Computed values

crystal & symmetry & system & functional & remark & result \\
\hline
MnFePd$_3$Ni$_3$ & P$\bar{4}$m2 & uniaxially strained by +0.5% along [110] & DFT-PBEsol & - & net spin moment 1.21 μ_B/atom \\
Zr$_3$GeO$_8$ & Amm2 & fixed Zr$_3$HfO$_8$ cell & DFT-PBE & doubtful & direction-averaged hole mass m$_h$ (harmonic mean) 2.586 mₑ \\